Q: What does harmonic transition-state theory on optB88-vdW//rev-vdW-DF2 give for the SiCl2I2* → SiClI2* + Cl* step on the Ni-terminated δ-Ni2Si(100) slab (axes b < a < c) (remark: the same calculation in rev-vdW-DF2 missed its lab check on barriers; a bond is so stretched that an adsorbate may be little more than its pieces; the saddle is mainly another motion than the bond's breaking)?
A: The common logarithm of the rate constant of the back reaction in s⁻¹ per site, at 300 °C and unit coverages is -2.7.

Q: What does harmonic transition-state theory on rev-vdW-DF2 give for WO2F2* → WOF2* + O* on the Si-terminated tetragonal WSi2(112) surface (remark: this method missed its lab check on barriers; the surface itself rearranges)?
A: The common logarithm of the rate constant of the back reaction in s⁻¹ per site, at 300 °C and unit coverages is 9.1.

Q: What does harmonic transition-state theory on optB88-vdW//rev-vdW-DF2 give for the reaction Ru(PhEt)(chd)* → Ru(chd)* + PhEt* on Ru(10-15) (PhEt: ethylbenzene, chd: 1,3-cyclohexadiene) (remark: the same calculation in rev-vdW-DF2 missed its lab check on barriers; the barrier may be too low, as DFT didn't follow the whole path)?
A: The common logarithm of the rate constant of the back reaction in s⁻¹ per site, at 300 °C and unit coverages is 6.7 and the log10 of the reaction probability per incident gas molecule at 300 °C is 0.0.

Task: estimate the harmonic transition-state theory on r²SCAN+rVV10//rev-vdW-DF2 result for the reaction Cu(acac)2* → Cu(acac)* + acac* on Al-terminated θ-CuAl2(001) (acac: acetylacetonate) (remark: the same calculation in rev-vdW-DF2 missed its lab check on barriers; the surface itself rearranges; the saddle has no imaginary mode on a rigid slab; it probably has a faster way to split).
Answer: common logarithm of the rate constant of the back reaction in s⁻¹ per site, at 300 °C and unit coverages -2.1